Q: What does PBE0-D3(BJ)//ωB97X-D3(BJ) give for the gas-phase dissociation MoCp(CO)(NO) → MoCp(CO) + NO (remark: not checked against measurements; a ground state's spin is unsure)?
A: The ΔE$_{diss}$(0 K) is 3.33 eV.

Q: What does CCSD(T)//ωB97X-D3(BJ) give for the gas-phase dissociation CoFCl2 → CoFCl + Cl (remark: not checked against measurements)?
A: The ΔE$_{diss}$(0 K) is 2.00 eV.

Task: estimate the B2GP-PLYP-D3(BJ)//ωB97X-D3(BJ) result for the gas-phase dissociation NbF5(PH3) → NbF4(PH3) + F (remark: not checked against measurements).
Answer: ΔE$_{diss}$(0 K) 5.34 eV

Task: estimate the B2GP-PLYP-D3(BJ)//ωB97X-D3(BJ) result for the gas-phase dissociation SiMe3(OH) → SiMe2(OH) + CH3 (remark: not checked against measurements).
Answer: ΔE$_{diss}$(0 K) 3.88 eV

Task: estimate the B2GP-PLYP-D3(BJ)//ωB97X-D3(BJ) result for the gas-phase dissociation GeEt2Cl2 → GeEtCl2 + C2H5 (remark: not checked against measurements).
Answer: ΔE$_{diss}$(0 K) 3.21 eV

Q: What does CCSD(T)//ωB97X-D3(BJ) give for the gas-phase dissociation Hf(OEt) → Hf + OEt (remark: not checked against measurements; an atom's spin-orbit lowering may be too small; a structure keeps a stray imaginary mode)?
A: The ΔE$_{diss}$(0 K) is 5.33 eV.

Task: estimate the CCSD(T)//ωB97X-D3(BJ) result for the splitting of a free InHFCl molecule into neutral InFCl and H fragments (remark: not checked against measurements).
Answer: ΔE$_{diss}$(0 K) 2.91 eV

Task: estimate the B2GP-PLYP-D3(BJ)//ωB97X-D3(BJ) result for the gas-phase dissociation Si(vinyl)4 → Si(vinyl)3 + C2H3 (remark: not checked against measurements).
Answer: ΔE$_{diss}$(0 K) 4.11 eV

Q: What does CCSD(T)//ωB97X-D3(BJ) give for the gas-phase dissociation BH2(NMe3) → BH2 + NMe3 (remark: not checked against measurements)?
A: The ΔE$_{diss}$(0 K) is 1.72 eV.

Task: estimate the r2SCAN-D4//ωB97X-D3(BJ) result for the gas-phase dissociation GeCl(OMe) → GeCl + OCH3 (remark: not checked against measurements).
Answer: ΔE$_{diss}$(0 K) 3.77 eV

Q: What does B2GP-PLYP-D3(BJ)//ωB97X-D3(BJ) give for the gas-phase dissociation PdCpF → PdF + Cp (remark: not checked against measurements; a ground state's spin is unsure)?
A: The ΔE$_{diss}$(0 K) is 2.39 eV.

Task: estimate the CCSD(T)//ωB97X-D3(BJ) result for the removal of one fluorine atom from a free CF$_3$CF=CHF molecule to leave CF$_3$CCHF (parent molecule: (Z)-1,2,3,3,3-pentafluoropropene) (remark: not checked against measurements).
Answer: ΔE$_{diss}$(0 K) 5.20 eV

Q: What does CCSD(T)//ωB97X-D3(BJ) give for the loss of one Ru atom from Ru(OH) to give OH in the gas phase (remark: not checked against measurements; an atom's spin-orbit lowering may be too small)?
A: The ΔE$_{diss}$(0 K) is 3.26 eV.

Q: What does CCSD(T)//ωB97X-D3(BJ) give for the splitting of a free SeBr$_3$ molecule into neutral SeBr$_2$ and Br fragments (remark: not checked against measurements)?
A: The ΔE$_{diss}$(0 K) is 0.58 eV.

Q: What does r2SCAN-D4//ωB97X-D3(BJ) give for the gas-phase dissociation BrNO → NO + Br (remark: not checked against measurements)?
A: The ΔE$_{diss}$(0 K) is 1.52 eV.

Task: estimate the B2GP-PLYP-D3(BJ)//ωB97X-D3(BJ) result for the gas-phase dissociation MoHCl → MoH + Cl (remark: not checked against measurements).
Answer: ΔE$_{diss}$(0 K) 3.92 eV

Q: What does CCSD(T)//ωB97X-D3(BJ) give for the splitting of a free VO$_2$ molecule into neutral VO and O fragments (remark: not checked against measurements; some of this molecule's thresholds have a large triples correction)?
A: The ΔE$_{diss}$(0 K) is 5.73 eV.

Task: estimate the r2SCAN-D4//ωB97X-D3(BJ) result for the gas-phase dissociation MoO(OH)2 → MoO(OH) + OH (remark: not checked against measurements; a ground state's spin is unsure).
Answer: ΔE$_{diss}$(0 K) 4.34 eV

Task: estimate the ωB97M-V//ωB97X-D3(BJ) result for the splitting of a free HfH$_3$(SH) molecule into neutral HfH$_2$(SH) and H fragments (remark: not checked against measurements).
Answer: ΔE$_{diss}$(0 K) 3.37 eV

Q: What does r2SCAN-D4//ωB97X-D3(BJ) give for the gas-phase dissociation Re(NMe2) → Re + NMe2 (remark: not checked against measurements)?
A: The ΔE$_{diss}$(0 K) is 2.40 eV.

Task: estimate the r2SCAN-D4//ωB97X-D3(BJ) result for the gas-phase dissociation AsH2(OiPr) → AsH2 + OiPr (remark: not checked against measurements).
Answer: ΔE$_{diss}$(0 K) 2.64 eV

Task: estimate the CCSD(T)//ωB97X-D3(BJ) result for the gas-phase dissociation InMe2I → InMe2 + I (remark: not checked against measurements).
Answer: ΔE$_{diss}$(0 K) 3.16 eV

Q: What does PBE0-D3(BJ)//ωB97X-D3(BJ) give for the splitting of a free HfCl$_2$ molecule into neutral HfCl and Cl fragments (remark: not checked against measurements)?
A: The ΔE$_{diss}$(0 K) is 5.25 eV.

Task: estimate the B2GP-PLYP-D3(BJ)//ωB97X-D3(BJ) result for the gas-phase dissociation CuCl(NMe3) → CuCl + NMe3 (remark: not checked against measurements).
Answer: ΔE$_{diss}$(0 K) 2.03 eV